crystal & symmetry & case & method & remark & result \\
\hline
cubic NbO$_6$Rb$_2$Ta & Fm$\bar{3}$m, no. 225 & - & r2SCAN & - & theoretical density 6.809 g/cm^3; average nearest-neighbour interatomic distance 2.187 angstrom; length of lattice vector a 8.080 angstrom; mean distance d$_{avg}$ of the 12 nearest atoms from the Rb site 2.857 angstrom \\
Pb2SSe & Pmm2 & at 1.5 GPa & PET-OMAD-S (machine-learned potential) & doubtful: it includes the strain energy of another functional's geometry & H − H(P4/nmm) 3.98 meV per atom \\
PtNiGe & P3m1 & - & PET-OMat-S (machine-learned potential) & - & Voigt–Reuss–Hill shear modulus 35.95 GPa; Young's modulus E in the Hill approximation 99.54 GPa; single-crystal elastic constant C11 239.6 GPa; single-crystal elastic constant C12 155.3 GPa; single-crystal elastic constant C13 116.3 GPa; single-crystal elastic constant C33 136.4 GPa \\
GaAlBSb3 & Cm & - & r2SCAN & - & calculated bandgap energy 0.0 eV \\